Simulation summary

Si<sub>3</sub>C (R3m) (at 10 GPa) was studied in r2SCAN meta-GGA (remark: doubtful: the k-mesh, or the interpolation on it, may be too coarse), where its average volume per atom equals 13 Å3/atom. Ca<sub>2</sub>CuS<sub>3</sub> (Immm) was studied in DFT (PBEsol), where its average volume per atom equals 20 Å3/atom.